According to rVV10, neutral Va_Al (12-fold site) in AgGa4Al3 (P-1) (32-atom cell, from the pure elements) (remark: doubtful: it includes the strain energy of another functional's geometry) has a ΔEf of -0.13 eV.